First-principles data

unsaturated bond on a Ge atom bonded to three other Ge atoms, close to the interface of HfO2 on Ge(001), 0.7 Å into the Ge from interface 2, the lower (001) face of Ge against HfO2, total charge 0, reaction: Ge-H → bare Ge + H in a nearby bond by r²SCAN + harmonic transition-state theory (remark: one path at one site in one model; only H's modes are counted; no tunnelling; not checked against measurements) -> kinetic isotope effect on the forward rate, hydrogen over deuterium (at 125 °C) 1.8, kinetic isotope effect on the forward rate, hydrogen over deuterium (at 400 °C) 1.6, kinetic isotope effect on the reverse rate, hydrogen over deuterium (at 125 °C) 1.8, kinetic isotope effect on the reverse rate, hydrogen over deuterium (at 400 °C) 1.6
gallium dangling bond back-bonded to three nitrogen atoms near the interface of SiO2 on polar Al0.25Ga0.75N faces, 0.6 Å into the Al0.25Ga0.75N from interface 1, the metal face, (0001), of Al0.25Ga0.75N against SiO2, total charge 0, reaction: among the atoms of Ga• + H2S, a step that breaks Ga-O and S-H and forms Al-S, Ga-O and O-H by r²SCAN + harmonic transition-state theory (remark: one path at one site in one model; a more direct path may be much lower; only H's modes are counted; no tunnelling; not checked against measurements) -> kinetic isotope effect on the forward rate, hydrogen over deuterium (at 125 °C) 3.8, kinetic isotope effect on the forward rate, hydrogen over deuterium (at 400 °C) 2.2, kinetic isotope effect on the reverse rate, hydrogen over deuterium (at 125 °C) 6.5, kinetic isotope effect on the reverse rate, hydrogen over deuterium (at 400 °C) 3.0
unsaturated bond on a Si atom bonded to three other Si atoms, close to the interface of HfSiO4 on Si(001), 0.5 Å into the Si from interface 2, the lower (001) face of Si against HfSiO4, total charge 0, reaction: Si-Cl + H2O → Si-OH + HCl by r²SCAN + harmonic transition-state theory (remark: one path at one site in one model; more than one step, with one saddle converged; only H's modes are counted; no tunnelling; not checked against measurements) -> kinetic isotope effect on the forward rate, hydrogen over deuterium (at 125 °C) 2.8, kinetic isotope effect on the forward rate, hydrogen over deuterium (at 400 °C) 1.9
a Si dangling bond (backed by two O and one Si) near the interface of SiO2 on Si(001) (model 2), 0.9 Å into the amorphous SiO2 from interface 1, total charge 0, reaction: Si-F + H2O → Si-OH + HF by r²SCAN + harmonic transition-state theory (remark: one path at one site in one model; only H's modes are counted, with one too many at the saddle; no tunnelling; not checked against measurements) -> kinetic isotope effect on the forward rate, hydrogen over deuterium (at 125 °C) 1.4, kinetic isotope effect on the forward rate, hydrogen over deuterium (at 400 °C) 1.3
V_O near the SiO2/4H-SiC interface, polar (0001) and (000-1) faces, 3.5 Å into the amorphous SiO2 from interface 1, the Si face, (0001), of 4H-SiC against SiO2, total charge +1, reaction: Si-H-Si → Si-Si + H on a nearby anion by r²SCAN + harmonic transition-state theory (remark: one path at one site in one model; only H's modes are counted; no tunnelling; not checked against measurements) -> kinetic isotope effect on the forward rate, hydrogen over deuterium (at 125 °C) 1.7, kinetic isotope effect on the forward rate, hydrogen over deuterium (at 400 °C) 1.5
a Ge dangling bond (backed by two Ge and one Si) near the interface of SiO2 on relaxed Si0.25Ge0.75(001), 0.5 Å into the Si0.25Ge0.75 from interface 2, total charge 0, reaction: Ge• + NH3 → Ge-NH2 + H by r²SCAN + harmonic transition-state theory (remark: one path at one site in one model; the bonds that change differ from those named; the released atom ends up bonded, not free; the reactants have a lower arrangement; only H's modes are counted; no tunnelling; not checked against measurements) -> kinetic isotope effect on the forward rate, hydrogen over deuterium (at 125 °C) 5.8, kinetic isotope effect on the forward rate, hydrogen over deuterium (at 400 °C) 2.8
unsaturated bond on a Ge atom bonded to three other Ge atoms, close to the interface of SiO2 on Ge(001), 1.1 Å into the Ge from interface 2, total charge 0, reaction: Ge• + H2O → Ge-OH + H by r²SCAN + harmonic transition-state theory (remark: one path at one site in one model; the released atom ends up bonded, not free; a higher saddle may be missing; only H's modes are counted, with one too many at the saddle; no tunnelling; not checked against measurements) -> kinetic isotope effect on the forward rate, hydrogen over deuterium (at 125 °C) 3.1, kinetic isotope effect on the forward rate, hydrogen over deuterium (at 400 °C) 1.8, kinetic isotope effect on the reverse rate, hydrogen over deuterium (at 125 °C) 1.2, kinetic isotope effect on the reverse rate, hydrogen over deuterium (at 400 °C) 1.1
Ge dangling bond back-bonded to two Ge and one O near the Al2O3/Ge(001) interface, 0.3 Å into the Ge from interface 2, the lower (001) face of Ge against Al2O3, total charge 0, reaction: Ge-H + HF → Ge-F + H2 by r²SCAN + harmonic transition-state theory (remark: one path at one site in one model; the reactants have a lower arrangement; only H's modes are counted; no tunnelling; not checked against measurements) -> kinetic isotope effect on the forward rate, hydrogen over deuterium (at 125 °C) 2.5, kinetic isotope effect on the forward rate, hydrogen over deuterium (at 400 °C) 1.8
•Si≡(Ge,O,Si) dangling bond near the interface of the HfO2/SiO2/Si0.5Ge0.5(001) stack with the Si0.5Ge0.5 strained to Si, 0.7 Å into the Si0.5Ge0.5 from interface 1, the upper (001) face of Si0.5Ge0.5 against SiO2, total charge 0, reaction: Si-H → H in one of that atom's back bonds by r²SCAN + harmonic transition-state theory (remark: one path at one site in one model; only H's modes are counted, with one too many at the saddle; no tunnelling; the same calculation in HSE06 missed its lab check) -> kinetic isotope effect on the forward rate, hydrogen over deuterium (at 125 °C) 1.3, kinetic isotope effect on the forward rate, hydrogen over deuterium (at 400 °C) 1.1
S vacancy near the interface of a-HfO2 on ML MoS2, 1.5 Å into the monolayer MoS2 from interface 1, total charge +2, reaction: H in the S vacancy + H on a nearby anion → the vacancy + H2 by r²SCAN+rVV10 + harmonic transition-state theory (remark: one path at one site in one model; the H2 is bound to the site; only H's modes are counted; no tunnelling; not checked against measurements) -> kinetic isotope effect on the forward rate, hydrogen over deuterium (at 125 °C) 1.8, kinetic isotope effect on the forward rate, hydrogen over deuterium (at 400 °C) 1.5
O vacancy near the interface of SiO2 on Si0.75Ge0.25(110) strained to Si, 0.1 Å into the Si0.75Ge0.25 from interface 1, total charge +1, reaction: Si-H-Si → Si-Si + H on a nearby anion by r²SCAN + harmonic transition-state theory (remark: one path at one site in one model; only H's modes are counted; no tunnelling; not checked against measurements) -> kinetic isotope effect on the forward rate, hydrogen over deuterium (at 125 °C) 1.9, kinetic isotope effect on the forward rate, hydrogen over deuterium (at 400 °C) 1.6
a Ge dangling bond (backed by three Ge) near the interface of GeO2 on Ge(001), 1.5 Å into the Ge from interface 2, total charge 0, reaction: Ge• + H2O → Ge-OH + H by r²SCAN + harmonic transition-state theory (remark: one path at one site in one model; more than one step, with one saddle converged; only H's modes are counted; no tunnelling; not checked against measurements) -> kinetic isotope effect on the forward rate, hydrogen over deuterium (at 125 °C) 8.9, kinetic isotope effect on the forward rate, hydrogen over deuterium (at 400 °C) 3.4
an N dangling bond (backed by three Ga) near the interface of Al2O3 on GaN(0001), 1.0 Å into the GaN from interface 2, the N face, (000-1), of GaN against Al2O3, total charge 0, reaction: N-H → bare N + H on a nearby anion by r²SCAN + harmonic transition-state theory (remark: one path at one site in one model; only H's modes are counted; no tunnelling; not checked against measurements) -> kinetic isotope effect on the forward rate, hydrogen over deuterium (at 125 °C) 4.0, kinetic isotope effect on the forward rate, hydrogen over deuterium (at 400 °C) 2.4